DFT results

* CaRh3Ga2 (P6/mmm), (10-10) facet: RPA, on RPBE's structures adsorption energy ΔE_ads of H at the random-phase approximation (RPA) level -0.85 eV
* Hf2VTe2 (I4/mmm): r2SCAN+rVV10 modulus of rigidity 37 GPa, Young's modulus 90 GPa
* hafnium germanate (I4_1/a), (001) facet: HSE06, as a correction to r2SCAN electron affinity χ calculated with HSE06 2.61 eV, IP_HSE06 8.85 eV
* orthorhombic lanthanum yttrium oxide, face: (1 0 1): r2SCAN+rVV10 surface energy of the most stable (101) termination 1.41 J/m²